DFT results

According to PBEsol on HSE06 geometries, O on N's site in h-BN (P63/mmc) (at the measured lattice, charge 0, spin 1/2, about Cs symmetry, nucleus: N with 3 B at 1.43 to 1.46 Å, 3.88 Å from the atom with the most spin, mean of 2 alike) (remark: the sign means little, as η is near 1) has a ¹⁴N nuclear quadrupole coupling constant of 0.00 MHz.

At the ωB97M-V//ωB97X-D3(BJ) level, gaseous WO2(NH2)2 (name: diamidodioxotungsten) shows a ΔE for cation relaxation from the neutral equilibrium structure of -0.14 eV.